First-principles data

At the PBEsol+D3 level, Ba3SrBi2O in Immm, #71 shows a transverse speed of sound in a polycrystal of 1.820 km/s and an elastic Debye temperature of 186.2 K.
According to GGA-PBEsol, LaYGaZn in F-43m, #216 has a formation energy of -0.46 eV/atom.